Simulation summary

We ran LDA on the (001) surface of Ti2WGe6 in C222 (20.1 Å film) (remark: doubtful: it includes the strain energy of another functional's geometry) and found that its surface energy is 1.8 J/m².
When the Hf1 Si2 Ti1 (010) surface in P2_1/m (9.2 Å thick) is calculated with LDA (remark: doubtful: it includes the strain energy of another functional's geometry), the surface energy is 2.2 J/m².
We ran PBE+D3(BJ) on the Al1 Ba2 Sb1 (010) surface in Amm2 (5.2 Å thick) (remark: doubtful: it includes the strain energy of another functional's geometry) and found that its surface energy is 0.7 J/m².
When the Ir1 Si2 (111) surface in Fm-3m (9.8 Å thick) is calculated with PBEsol, the surface energy is 1.3 J/m².
We ran r2SCAN+rVV10 on the Cr1 O4 Ta1 (110) surface in I4_1md (4.6 Å thick) (remark: doubtful: it includes the strain energy of another functional's geometry) and found that its surface energy is 1.6 J/m².
We ran MACE-MPA-0 (machine-learned potential) on the O4 Ti1 Zr1 (001) surface in P2_1 (15.2 Å thick) and found that its surface energy is 2.1 J/m².
When the Hf1 O4 Zr1 (010) surface in Pc (10.1 Å thick) is calculated with SCAN (remark: doubtful: it includes the strain energy of another functional's geometry), the surface energy is 2.1 J/m².
When the Cd4 Hg1 S5 (11-20) surface in R3m (8.3 Å thick) is calculated with MACE-MPA-0 (machine-learned potential), the surface energy is 0.3 J/m².
When the hexagonal CrSi2 (0001) surface (10.5 Å thick) is calculated with LAK (remark: doubtful: it includes the strain energy of another functional's geometry), the surface energy is 1.9 J/m².
We ran revPBE on the Ni4 Ti1 W1 (100) surface in C2/m (3.9 Å thick) (remark: doubtful: it includes the strain energy of another functional's geometry) and found that its surface energy is 2.5 J/m².
We ran r2SCAN on the (100) surface of PtCuAl4 in I422 (6.1 Å film) (remark: doubtful: it includes the strain energy of another functional's geometry) and found that its surface energy is 1.4 J/m².
When the As1 P1 Si1 Zn1 (11-20) surface in R3m (5.8 Å thick) is calculated with PBEsol (remark: doubtful: it includes the strain energy of another functional's geometry), the surface energy is 0.5 J/m².
We ran PBE on the Co1 Ir1 Ru1 (100) surface in Imm2 (6.7 Å thick) and found that its surface energy is 2.8 J/m².
We ran PET-OMat-S (machine-learned potential) on the rhombohedral MoB2 (11-20) surface (7.5 Å thick) and found that its surface energy is 3.0 J/m².
When the Bi1 Sb1 (11-20) surface in R3m (13.3 Å thick) is calculated with PBEsol, the surface energy is 0.4 J/m².
We ran SevenNet-l3i5 (machine-learned potential) on the (001) surface of hexagonal La2O3 in P-3m1 (12.1 Å film) and found that its surface energy is 0.6 J/m².
We ran TPSS on the rh-In2O3 (0001) surface (4.9 Å thick) (remark: doubtful: it includes the strain energy of another functional's geometry) and found that its surface energy is 1.2 J/m².
When the half-Heusler NiMnSb (110) surface in F-43m (8.2 Å thick) is calculated with PET-OMat-S (machine-learned potential), the surface energy is 1.2 J/m².
When the Al1 Ga4 Sb5 (100) surface in Imm2 (8.8 Å thick) is calculated with LDA (remark: doubtful: it includes the strain energy of another functional's geometry), the surface energy is 0.7 J/m².
When the Au1 Mg3 (0001) surface in P6_3/mmc (17.1 Å thick) is calculated with PBE, the surface energy is 0.9 J/m².
When the Hg1 Se2 Zn1 (11-20) surface in P3m1 (4.1 Å thick) is calculated with PBE (remark: doubtful: it includes the strain energy of another functional's geometry), the surface energy is 0.1 J/m².
We ran r2SCAN on the Hf1 Se2 (001) surface in P2_1/c (6.6 Å thick) and found that its surface energy is 0.4 J/m².
We ran r2SCAN on the Hf1 N2 Nb1 (11-20) surface in P-3m1 (6.0 Å thick) (remark: doubtful: it includes the strain energy of another functional's geometry) and found that its surface energy is 2.6 J/m².
When the Mo1 Ti1 (010) surface in Cmmm (4.7 Å thick) is calculated with PBEsol (remark: doubtful: it includes the strain energy of another functional's geometry), the surface energy is 2.5 J/m².
When the Ag3 Cd1 (100) surface in Pnnm (5.0 Å thick) is calculated with PBEsol, the surface energy is 0.9 J/m².
We ran PBEsol on the Co2 Fe1 Mn1 (110) surface in P4mm (6.9 Å thick) (remark: doubtful) and found that its surface energy is 3.1 J/m².
When the delafossite AgAlO2 (11-20) surface in R-3m (4.4 Å thick) is calculated with PET-MAD-S 1.6 (machine-learned potential), the surface energy is 1.5 J/m².
When the (11-20) surface of Sc3AlN4 in R-3m (7.8 Å film) is calculated with PBE, the surface energy is 2.6 J/m².
When Mo (Im-3m) is measured, the mean surface energy is 1.96 J/m² (at melting point). We ran MEAM (force field) on the bcc Mo (001) surface (6.3 Å thick) and found that its surface energy is 2.9 J/m².
When the (11-20) surface of CuPt-ordered InGaAs2 in R3m (6.2 Å film) is calculated with PBEsol, the surface energy is 0.6 J/m².
When the Au1 Cu1 Sn2 (001) surface in Pnnm (8.8 Å thick) is calculated with optB88-vdW (remark: doubtful: it includes the strain energy of another functional's geometry), the surface energy is 0.8 J/m².
When the Bi1 O4 Ta1 (110) surface in I4_1/amd (5.3 Å thick) is calculated with CHGNet 0.3.0+D3(BJ) (machine-learned potential), the surface energy is 0.7 J/m².